First-principles data

Mg3ZnCd2Te6 (space group Cm, No. 8), (010) slab, 20.4 Å film | CHGNet 0.3.0 (machine-learned potential) | surface energy per unit area 0.1 J m⁻²
rock-salt CsCl (space group Fm-3m, No. 225), Se atom occupying a Cl lattice site (Se(Cl)), 1 in 16 | PW91 (remark: doubtful: it includes the strain energy of another functional's geometry) | ΔE_sub 3.3 eV
Be3ZnSSe3 (space group R3m) | RPBE | hole effective mass (harmonic mean over directions) 0.404 m_e
Pt3S2Se4 (space group P3m1, No. 156), neutral vacancy on the S sublattice (V(S)) (site 2 of 2), 36-atom cell | optB88-vdW | density of electronic states g(E) within roughly 0.4 eV on either side of the Fermi level 0.268 states/eV per atom
KLaTi2O6 (space group P4/mmm, No. 123), neutral vacancy on the La sublattice (V(La)), 40-atom cell, from the pure elements | DFT (PBE) | formation energy E_f 12.2 eV
MgZn4S5 (space group Imm2, No. 44), (100) slab, 3.8 Å film | DFT (LDA) (remark: doubtful: it includes the strain energy of another functional's geometry) | surface energy per unit area 0.6 J m⁻²
2H-SiC, (11-20) slab, 7.7 Å film, hydrogen-capped | PET-OMAD-S (machine-learned potential) | surface energy referenced to the bulk and molecular H2 -0.025 J m⁻²
InAlPAs (space group R3m, No. 160), (11-20) slab, 4.1 Å film | DFT (LDA) | CBM depth below vacuum 3.9 eV